SrNi4O8(0001) surface (space group No. 166)
functional: r²SCAN+U
ionization energy: 2.6 eV